{"formula": "IrAl6In4TlO18", "sg": "P312, No. 149", "xc": "r²SCANh", "cell volume per atom [Å³ per atom]": 10.8}
{"formula": "Co8Al7", "sg": "P-3m1", "xc": "r2SCAN", "remark": "the magnetic order is undecided", "net magnetization [μB/atom]": 0.24}